Calculations on olivine-type Mg2SiS4 with DFT (r2SCAN) yield a mean Bader charge (Mg) of 1.71 e, a mean Bader charge (Si) of 2.71 e and a mean Bader charge (S) of -1.53 e.

Calculations on MnSiO3 [C2/c] with r²SCAN+U yield a gap slope with pressure of -15.0 meV/GPa, a calculated gap slope with log volume of 1.20 eV, a calculated least direct gap slope with log volume of 1.48 eV, a log moment slope with log volume of 0.04 and a hydrostatic bulk modulus of 80.1 GPa. As measured, MnSiO3 (C2/c) has a bulk modulus of 88 GPa (clinopyroxene HP-C2/c, high-pressure phase).

Calculations on Na4UHf3S8 [R-3m] with DFT (r2SCAN) yield a sizes of spin moments (with spin-orbit coupling, U) of 2.08 μB.

With r²SCAN+U, we obtain for CaNi2O4 [C2/m] an electron effective mass of 2.40 m_e.

Calculations on tetragonal SnCrGaO6 [P42nm, No. 102] with hybrid DFT (HSE06) yield a calculated least direct gap of 1.34 eV.

Calculations on orthorhombic InAg4 [Fdd2, No. 43] with DFT (r2SCAN) yield an absorption of a small sphere in water (400 to 700 nm) of 15 μm²/μm³ and an absorption of a small sphere in water (700 to 1350 nm) of 2.8 μm²/μm³.

With DFT (r2SCAN), we obtain for cubic AlZnRuNi [F-43m, No. 216] an electrons per atom (filled shells, Ni 3d) of 8.9, a band centre from the Fermi level (filled shells, Ni 3d) of -1.83 eV, an electrons per atom (filled shells, Ru 4d) of 7.9, a band centre from the Fermi level (filled shells, Ru 4d) of -2.16 eV, an electrons per atom (filled shells, Zn 3d) of 9.9 and a band centre from the Fermi level (filled shells, Zn 3d) of -7.18 eV.

Calculations on Ba2Au3GaGe4 [P-4m2] with DFT (r2SCAN) yield a formation energy of -0.52 eV/atom.

With DFT (r2SCAN), we obtain for the 119Sn Mössbauer effect in orthorhombic Sn2Au2Ag [Immm, No. 71] an isomer shift against CaSnO3 or SnO2 (Sn) of 2.32 mm/s, a quadrupole splitting (Sn) of -0.29 mm/s, a field gradient Vzz (Sn) of 3.39 ×10²¹ V/m² and a field gradient's asymmetry (Sn) of 0.46.

Calculations on triclinic Nb3VP6O24 [P1, No. 1] with r²SCAN+U yield a log moment slope with log volume of -0.01 and a hydrostatic bulk modulus of 69.1 GPa.

With r²SCAN+rVV10, we obtain for monoclinic C6H6Cl5NZr [P21/c, No. 14] an energy above hull of 182 meV/atom, a cohesive energy of 4.74 eV/atom and a density of 2.10 g/cm³.

With DFT (r2SCAN), we obtain for the 119Sn Mössbauer spectrum of Ni3Pt3Sn2 [Pmmm] an isomer shift against CaSnO3 or SnO2 (Sn) of 1.37 mm/s, a quadrupole splitting (Sn) of 0.09 mm/s, a field gradient Vzz (Sn) of 0.94 ×10²¹ V/m² and a field gradient's asymmetry (Sn) of 0.98.

Calculations on tetragonal NiCs3F7 [P4/mbm, No. 127] with r²SCAN+U yield an elastic constant (C11) of 32.0 GPa, an elastic constant (C12) of 24.1 GPa, an elastic constant (C13) of 20.6 GPa, an elastic constant (C33) of 52.6 GPa, an elastic constant (C44) of 15.6 GPa and an elastic constant (C66) of 15.4 GPa.

With r²SCAN+U, we obtain for Cs3FeO3 [P21/c] an electron density of states mass of 0.69 m_e, an effective density of conduction states at 300 K of 1.4e+19 per cm³, a distance to the next conduction band of its spin of 0.08 eV, a hole density of states mass of 21 m_e, an effective density of valence states at 300 K of 2.3e+21 per cm³ and a distance to the next valence band of its spin of 0.00 eV.

Calculations on orthorhombic NiCa2Si3 [Fmmm, No. 69] with DFT (r2SCAN) yield a formation energy of -0.60 eV/atom.

With DFT (r2SCAN), we obtain for CrMnRhZn [F-43m] a site moments (Cr) of -3.35 μB, a site moments (Mn) of 3.71 μB, a site moments (Rh) of 0.23 μB and a site moments (Zn) of -0.04 μB.

With r²SCAN+rVV10, we obtain for monoclinic BiYCl6 [C2, No. 5] an electron mass (along b) of 4.8 m_e, an electron mass (at 6° from a) of 5.5 m_e and an electron mass (at 6° from the normal to the ab plane) of 12 m_e.

Calculations on monoclinic AuBa2As2 [C2/m, No. 12] with r²SCAN+rVV10 yield an electrons per atom (filled shells, Ba 5p) of 6.0, a band centre from the Fermi level (filled shells, Ba 5p) of -13.95 eV, an electrons per atom (filled shells, Au 5d) of 9.7, a band centre from the Fermi level (filled shells, Au 5d) of -5.18 eV, an electrons per atom (filled shells, As 4s) of 1.8 and a band centre from the Fermi level (filled shells, As 4s) of -10.79 eV.

Calculations on Rb2NaNbOF5 [I4mm] with DFT (r2SCAN) yield an electrons per atom (filled shells, F 2p) of 5.7 and a band centre from the valence band top (filled shells, F 2p) of -6.41 eV.

Calculations on monoclinic RhLa4Te2Se [P2/m, No. 10] with r²SCAN+rVV10 yield a volume of 30.8 Å³/atom.

Calculations on Sr3Pt2Bi4 [C2/m] with r²SCAN+rVV10 yield a formation energy of -0.76 eV/atom.

Calculations on orthorhombic Al2Ag3La [Cmmm, No. 65] with DFT (r2SCAN) yield a formation energy of -0.36 eV/atom.

With r²SCAN+rVV10, we obtain for triclinic Os3Sc12Br16 [P-1, No. 2] a magnetic moment of 0.13 μB/atom.

With r²SCAN+U, we obtain for NaYbNiWO6 [P21] a field gradient Vzz (Na) of -0.71 ×10²¹ V/m², a field gradient's asymmetry (Na) of 0.88, a quadrupole coupling size (Na) of 1.79 MHz, a highest NQR line (Na) of 1.00 MHz, a field gradient Vzz (Ni) of -1.30 ×10²¹ V/m² and a field gradient's asymmetry (Ni) of 0.48.

Calculations on orthorhombic Al3Ta3Ti2 [Pmmm, No. 47] with DFT (r2SCAN) yield a width of hyperbolic range of 0.00 eV and a mean interband ε2 from 800 to 2500 nm of 48.

With DFT (r2SCAN), we obtain for PbAs2O6 [P63/mcm] an electron effective mass of 0.39 m_e.

Calculations on Tl2YScTe4 [P2/m] with hybrid DFT (HSE06) yield a calculated band gap of 0.66 eV.

Calculations on monoclinic TaTiBi3O9 [P21, No. 4] with DFT (r2SCAN) yield an electrons per atom (filled shells, Ta 5d) of 2.3, a band centre from the valence band top (filled shells, Ta 5d) of -3.89 eV, an electrons per atom (filled shells, O 2p) of 4.9 and a band centre from the valence band top (filled shells, O 2p) of -2.53 eV.

With DFT (r2SCAN), we obtain for tetragonal ZnPdZrSc [P4mm, No. 99] a field gradient Vzz (Sc) of -0.64 ×10²¹ V/m², a field gradient's asymmetry (Sc) of 0.00, a quadrupole coupling size (Sc) of 3.42 MHz, a highest NQR line (Sc) of 0.734 MHz, a field gradient Vzz (Zr) of 1.97 ×10²¹ V/m² and a field gradient's asymmetry (Zr) of 0.00.

Calculations on tetragonal Cu4LaP3 [P4/mmm, No. 123] with DFT (r2SCAN) yield a reflectance (450 nm) of 35 %, a reflectance (550 nm) of 34 %, a reflectance (633 nm) of 50 % and a reflectance (650 nm) of 51 %.

Calculations on rhombohedral YLa3Tl4S8 [R-3m, No. 166] with hybrid DFT (HSE06) yield a calculated band gap of 2.35 eV.

With DFT (r2SCAN), we obtain for cubic tantalum carbide a permittivity at 633 nm (ε1) of -9.8 and a permittivity at 633 nm (ε2) of 9.3.